DFT results

- CdHg7S3Te5 (space group P1), Cl substituting for Te (site 1 of 5), 1 in 10: HSE computed HOMO-LUMO gap 0.000 eV
- Ga$_{7}$P$_{4}$AsSb$_{2}$ (space group No. 8), neutral Ga-site vacancy (V$_{\mathrm{Ga}}$) (site 3 of 7), 28-atom cell: r²SCAN computed HOMO-LUMO gap 0.000 eV
- BaCaS$_{2}$ (space group No. 194), Na substituting for Ca (Na$_{\mathrm{Ca}}$), 1 in 8: HSE computed HOMO-LUMO gap 0.000 eV
- AgGaTe$_{2}$ (space group No. 115): mBEEF computed HOMO-LUMO gap 0.000 eV